| Compound | Symmetry | Method | Result | observed |
|---|---|---|---|---|
| YTh3 | Pm-3m | r²SCAN | density of states within about 0.4 eV of the Fermi energy 1.447 states/eV per atom; Hill shear modulus 34.51 GPa; Young's modulus (Voigt–Reuss–Hill average) 84.50 GPa; longitudinal acoustic velocity (polycrystalline average) 3.103 km/s | - |
| α-cesium chloride | - | PBEsol | E<sub>f</sub> -2.02 eV per atom | formation enthalpy = -443.04 kJ/mol (298 K) |